First-principles data

Calculations on PtPd<sub>2</sub>Fe (space group Pmmm) (at the lattice parameters of FeCo<sub>2</sub>Pt) with DFT (r2SCAN) yield a density of states N(E) averaged over approximately E<sub>F</sub> ± 0.2 eV of 0.702 states/eV per atom, a mean carrier speed at the Fermi energy of 4.112 10⁵ m/s, a spin polarisation near the Fermi level of -36.03 % and a highest spin magnetic moment among all atomic sites of 3.150 Bohr magnetons.
Calculations on Si<sub>2</sub>CSn (space group Pmm2) (under 6 GPa) with DFT (PBE) yield a longest C bond length in the first coordination shell of 1.888 angstrom and a ΔV/V<sub>0</sub> of -5.389 %.
With DFT (r2SCAN), we obtain for a sheet of TaMo3SeTe7 (remark: doubtful) an electron work function of 4.63 eV.
Calculations on Ti<sub>3</sub>NbSi<sub>4</sub> (space group Pmmm) with DFT (r2SCAN) yield an average volume per atom of 14.8 Å^3/atom.
Calculations on GaSc<sub>2</sub>N<sub>3</sub> (space group P-3m1) (under biaxial strain of -1.2% in the (0001) plane) with PBEsol0 yield a computed smallest direct gap of 3.747 eV.
Calculations on AlGaZn<sub>3</sub>O<sub>6</sub> (space group R3m) (+1.5% strain applied along the [0001] axis) with DFT (PBEsol) yield a mean strain normal to the load axis of -0.394 %.
With DFT (r2SCAN), we obtain for Ti<sub>3</sub>Hf (space group P4/mmm) (applied [110]–[001] shear of +6.75%) a density of states N(E) averaged over approximately E<sub>F</sub> ± 0.2 eV of 1.573 states/eV per atom, an E<sub>strain</sub> of 17.18 meV atom⁻¹ and a tangential stress of 4.330 GPa.
Calculations on NbTaC (space group P3m1) (+2.4% strain applied along the [1-100] axis) with DFT (PBEsol) yield a density of states N(E) averaged over approximately E<sub>F</sub> ± 0.4 eV of 0.393 states/eV per atom.
Calculations on C54 TiSi2 (space group Fddd) (at 6 GPa) with revPBE yield a density of states N(E) averaged over approximately E<sub>F</sub> ± 0.2 eV of 0.363 states/eV per atom.
Calculations on lithium selenoindate (LiInSe<sub>2</sub>) (space group I4/mcm) with SCAN (remark: doubtful: it includes the strain energy of another functional's geometry) yield a formation energy of -0.83 eV/atom.
With RPBE, we obtain for RuCo (space group Pm-3m) a density of states N(E) averaged over approximately E<sub>F</sub> ± 0.2 eV of 1.630 states/eV per atom, a mean carrier speed at the Fermi energy of 3.300 10⁵ m/s, a spin polarisation near the Fermi level of -48.58 % and a highest spin magnetic moment among all atomic sites of 1.355 Bohr magnetons.
With PBE+U, we obtain for MnScLi<sub>2</sub>F<sub>7</sub> (space group Imma) an average volume per atom of 13.6 Å^3/atom.
Calculations on defect chalcopyrite CdGa2S4 (space group I-4) with PW91 (remark: doubtful: it includes the strain energy of another functional's geometry) yield a formation energy of -0.75 eV/atom.
Calculations on SnRuBa<sub>2</sub>O<sub>6</sub> (space group P4/mmm) (-2% strain applied along the [100] axis) with PET-OMat-S (machine-learned potential) yield an average volume per atom of 13.9 Å^3/atom.
Calculations on zirconium disulphide (ZrS<sub>2</sub>) (space group I-42d) with DFT (PBEsol) yield a single-crystal elastic constant C33 of 23.17 GPa, a single-crystal elastic constant C44 of 6.78 GPa, a ν<sub>H</sub> of 0.248, a speed of sound (longitudinal, polycrystalline) of 2.224 km s⁻¹, a polycrystalline transverse sound velocity of 1.288 km s⁻¹ and a Debye temperature Θ<sub>D</sub> from the average sound velocity of 138.3 K.
Calculations on Al<sub>2</sub>InPAs<sub>2</sub> (space group I-4m2) (under 2 GPa) with DFT (PBE) yield a computed smallest direct gap of 1.329 eV.